the gas-phase dissociative ionization e⁻ + Te(CF3)2 → Te(CF3)⁺ + CF3 + 2 e⁻; B2GP-PLYP-D3(BJ)//ωB97X-D3(BJ) (remark: not checked against measurements); thermochemical threshold energy at 0 K: 11.28 eV
dissociative electron ionisation of an isolated CF<sub>3</sub>CHF molecule giving neutral CF<sub>3</sub>CF, H⁺ and 2 outgoing electrons, parent molecule: 1,2,2,2-tetrafluoroethyl radical; B2GP-PLYP-D3(BJ)//ωB97X-D3(BJ) (remark: not checked against measurements); thermochemical threshold energy at 0 K: 17.75 eV
the gas-phase dissociative electron attachment e⁻ + IrCp(CO)(CNMe) → IrCp(CNMe)⁻ + CO, CNMe: methyl isocyanide; B2GP-PLYP-D3(BJ)//ωB97X-D3(BJ) (remark: not checked against measurements); thermochemical threshold energy at 0 K: 1.70 eV
the gas-phase dissociative electron attachment e⁻ + Ag(CO) → Ag⁻ + CO; r2SCAN-D4//ωB97X-D3(BJ) (remark: not checked against measurements); thermochemical threshold energy at 0 K: -1.03 eV
reaction CH<sub>3</sub>CF<sub>2</sub>(g) + e⁻ → CH<sub>3</sub>CF(g) + F⁻(g), parent molecule: 1,1-difluoroethyl radical; PBE0-D3(BJ)//ωB97X-D3(BJ) (remark: not checked against measurements); thermochemical threshold energy at 0 K: 1.64 eV
dissociative electron attachment to gas-phase CF<sub>3</sub>CHFCF<sub>3</sub> yielding CF<sub>3</sub>CHCF<sub>3</sub>⁻ + F, parent molecule: 1,1,1,2,3,3,3-heptafluoropropane; PBE0-D3(BJ)//ωB97X-D3(BJ) (remark: not checked against measurements); thermochemical threshold energy at 0 K: 2.04 eV
gas-phase dissociative ionization e⁻ + TaCl4(OiPr) → TaCl4⁺ + OiPr + 2 e⁻; ωB97M-V//ωB97X-D3(BJ) (remark: not checked against measurements); thermochemical threshold energy at 0 K: 11.38 eV
gas-phase dissociative ionization e⁻ + Ru(C4H6)(CO) → Ru(CO) + 1,3-C4H6⁺ + 2 e⁻, ligand: butadiene; PBE0-D3(BJ)//ωB97X-D3(BJ) (remark: not checked against measurements); thermochemical threshold energy at 0 K: 11.26 eV
dissociative electron attachment to gas-phase MoO<sub>3</sub> yielding MoO<sub>2</sub>⁻ + O; PBE0-D3(BJ)//ωB97X-D3(BJ) (remark: not checked against measurements); thermochemical threshold energy at 0 K: 3.65 eV
dissociative electron attachment to gas-phase YBr<sub>3</sub> yielding YBr<sub>2</sub>⁻ + Br; ωB97M-V//ωB97X-D3(BJ) (remark: not checked against measurements); thermochemical threshold energy at 0 K: 2.92 eV
gas-phase dissociative electron attachment e⁻ + Ni(MeCp)2 → Ni(MeCp)⁻ + MeCp; ωB97M-V//ωB97X-D3(BJ) (remark: not checked against measurements; a ground state's spin is unsure); thermochemical threshold energy at 0 K: 2.80 eV
gas-phase dissociative electron attachment e⁻ + SiH2(NsBu2) → SiH(NsBu2)⁻ + H; r2SCAN-D4//ωB97X-D3(BJ) (remark: not checked against measurements); thermochemical threshold energy at 0 K: 2.00 eV
the gas-phase ion-pair formation e⁻ + ReOF → ReO⁺ + F⁻ + e⁻; PBE0-D3(BJ)//ωB97X-D3(BJ) (remark: not checked against measurements; a ground state's spin is unsure); thermochemical threshold energy at 0 K: 10.97 eV
the gas-phase dissociative electron attachment e⁻ + ZnEt(vinyl) → ZnEt⁻ + C2H3; PBE0-D3(BJ)//ωB97X-D3(BJ) (remark: not checked against measurements); thermochemical threshold energy at 0 K: 2.56 eV
reaction WSCl<sub>4</sub>(g) + e⁻ → WCl<sub>4</sub>(g) + S⁻(g); ωB97M-V//ωB97X-D3(BJ) (remark: not checked against measurements; unsure, as CCSD(T) disagrees); thermochemical threshold energy at 0 K: 1.59 eV
gas-phase ion-pair formation e⁻ + Ir(C4H6) → Ir⁻ + 1,3-C4H6⁺ + e⁻, ligand: butadiene; PBE0-D3(BJ)//ωB97X-D3(BJ) (remark: not checked against measurements); thermochemical threshold energy at 0 K: 9.53 eV